DFT results

At the r2SCAN level, tellurium-site iodine (I_Te) in sphalerite-type CdTe (defect charge of +1) shows a Bader charge of Cd (mean over 4 atoms 3.1 Å from the defect's centre) of 0.62 e and a Bader charge of Te (mean over 11 atoms 4.7 Å from the defect's centre) of -0.59 e.